Compound & Space group & Theory & Result \\
\hline
Pb$_{5}$S$_{2}$Se$_{3}$ & I4/mmm & r2SCAN & volume 28.4 Å^3/atom \\
Hf$_{3}$ZrMo$_{2}$N$_{6}$ & P$\bar{6}$m2 & rVV10 & mean density of states in a window of roughly ±0.4 eV centred on E$_{F}$ 0.557 states/eV per atom \\